Computed values

## Zn15NiV16O48 (P1, triclinic)
r²SCAN+U results
remark: the magnetic order is undecided
net moment: 0.17 μB per atom